Within RPBE//rev-vdW-DF2, AlH3(N(CH3)3) adsorbed on Al/Ni-terminated NiAl(110) precovered with 3.2 CH2CHCH2 per nm² (0.94 nm² cell) (remark: the same calculation in rev-vdW-DF2 missed its lab check on clean surfaces) is found to have a ΔE_ads (negative for stable adsorption) of -0.09 eV and an adsorption energy penalty vs. the clean surface (positive = weaker binding) of 0.97 eV.